Simulation summary

near-interface Si dangling bond with two O and one Si back-bonds at SiO2 on Si(111), 1.4 Å into the amorphous SiO2 from interface 1, total charge 0, reaction: Si-H → H in one of that atom's back bonds by r²SCAN (remark: one path at one site in one model; only H's modes are counted; the same calculation in HSE06 missed its lab check) => change in forward barrier height due to zero-point energy, for hydrogen -0.052 eV, ΔZPE of the forward barrier for D -0.037 eV, ΔZPE‡_rev (H) -0.015 eV, zero-point contribution to the barrier of the back reaction with deuterium -0.011 eV, ZPE correction to ΔE_rxn with ordinary hydrogen (protium) -0.037 eV, ZPE correction to the reaction energy (D) -0.026 eV
bare W(110), band of the rock of CH3 bonded to C (4 modes per cell) at the reacting site after the step Ru(dmbd)(CO)3 → Ru(dmbd)(CO)2* + CO* (dmbd = 2,3-dimethylbutadiene), 1.1 nm² cell by GGA-PBEsol (remark: not checked against measurements; the product may have lower forms) => IR intensity per cell with the field normal to the surface 14 km/mol
gaseous TeMe(NiPr2), name: (diisopropylamido)(methyl)tellurium by binary-encounter-Bethe (BEB) theory on Hartree-Fock orbitals with an ωB97M-V threshold (remark: not checked against measurements) => total electron ionization cross section at 8 eV 0.168 Å², total electron ionization cross section at 10 eV 1.11 Å², total electron ionization cross section at 12 eV 2.17 Å², total electron ionization cross section at 15 eV 4.55 Å², total electron ionization cross section at 20 eV 10.2 Å², total electron ionization cross section at 30 eV 18.4 Å²
cleavage of AlH(CH3)2* into Al(CH3)2* + H* on an Al3Ta(110) slab terminated by Al and pre-covered by 8.6 CH3O per nm², simulation cell of 1.4 nm² in the surface plane by harmonic transition-state theory on rev-vdW-DF2 (remark: this method missed its lab check on clean surfaces' barriers; the layer has a lower arrangement that the search missed; the surface itself rearranges; the layer rearranges into a higher form than its reference, and a lower one may exist; the barrier may be too low, as DFT didn't follow the whole path; any barrier to entering the layer is left out) => log10 γ (reaction probability per gas-phase collision with the surface, no blocking by the layer, 300 °C) -6.9
BN in F-43m, O on N's site next to a vacancy of N, in the lowest form on its migration path by HSE (remark: the pair may not be bound; a rival form or path lies close; not checked against measurements) => charge-state +2 relaxation volume, Fermi level pinned to the valence band edge -0.2 Å³, relaxation volume (charge state +2, electron reservoir at the CBM) 0.9 Å³
gaseous Mo(CO), name: carbonylmolybdenum by B2GP-PLYP-D3(BJ)//ωB97X-D3(BJ) (remark: this method's mean absolute error is over its lab check's limit; a ground state's spin is unsure) => electron affinity E(optimized neutral) − E(optimized anion) 0.78 eV
gaseous VS, name: vanadium monosulfide by binary-encounter-Bethe (BEB) theory on G0W0 levels//ωB97X-D3(BJ) (remark: not checked against measurements) => total electron ionization cross section at 8 eV 0.0205 Å², total electron ionization cross section at 10 eV 0.854 Å², total electron ionization cross section at 12 eV 2.16 Å², total electron ionization cross section at 15 eV 3.81 Å², total electron ionization cross section at 20 eV 5.77 Å², total electron ionization cross section at 30 eV 8.07 Å²
short-circuited Ru(0001)/Hf0.5Zr0.5O2(111)/Ru(0001) capacitor with a polar Pca2_1 film, 6 cation planes thick, ordered alloy, hcp Ru strained to fit the film, abrupt single-domain model, polarization counted from cubic fluorite, with In in place of all the outermost cations and 1/2 O removed for each outermost cation at its top interface, polarized toward the top interface, at the interface that the polarization points toward by r²SCAN+rVV10 (remark: not checked against measurements) => interfacial O–Ru contact density (O in the film, Ru in the electrode) 8.8 per nm², minimum O(film)–Ru(electrode) interatomic distance d_min 2.05 angstrom, average length of interfacial contacts between O atoms of the film and Ru atoms of the electrode 2.09 angstrom, interfacial In–Ru contact density (In in the film, Ru in the electrode) 19.9 per nm², minimum In(film)–Ru(electrode) interatomic distance d_min 2.74 angstrom, average length of interfacial contacts between In atoms of the film and Ru atoms of the electrode 3.00 angstrom
a single Zn adatom on Ir(111) by transition-state theory on r²SCAN+rVV10 (remark: this method missed its lab check on barriers; only a scale, as the barrier is under 3 kT) => hopping rate per path in the easiest direction at 400 °C 1.8e+11 s⁻¹
rutile titanium dioxide, Mg_Ti-Al_Ti associate, charge 0, spin 1/2, about C1 symmetry, nucleus: O with 1 O at 1.33 Å, 1 Al at 1.94 Å, 1 Mg at 2.29 Å and 1 Ti at 2.63 Å, 1.33 Å from the atom with the most spin by PBEsol on HSE06 geometries (remark: a lower, rearranged state exists) => Fermi contact hyperfine coupling a_iso of ¹⁷O -19.7 MHz, anisotropic ¹⁷O hyperfine coupling constant b (A∥ = a + 2b) -63.3 MHz, net spin within the atom's Voronoi cell 0.364 electrons
amorphous In-Zn oxide (In:Zn = 1:3), O atom (bonded to 1 In and 3 Zn; 3.13 Å from the defect) at an O vacancy (charge 0; the missing O was bonded to 2 In and 1 Zn; nearest metals Zn at 1.2 Å, In at 1.9 Å, In at 2.1 Å, Zn at 3.2 Å and Zn at 3.4 Å) by LAK on r²SCAN geometries (remark: such values missed their lab check; a learned potential made the glass) => ¹⁷O quadrupole coupling constant (C_Q) 2.09 MHz
monoclinic gallium oxide, Ga_i-Mg_Ga associate, ground-state configuration in each charge state by HSE (remark: not checked against measurements) => (2+/0) thermodynamic transition level above the valence band edge 4.16 eV, pressure coefficient of the (+2/0) charge transition level with respect to the valence band edge 39 meV/GPa, pressure derivative of the (+2/0) level depth below the conduction-band minimum 8 meV/GPa